Computed values

DFT (LDA) run on Pb₅Sn₂Se₇ in C2/m, N substitutional on Se (site 4 of 4), 1 in 14 finished: substitution energy = 2.8 eV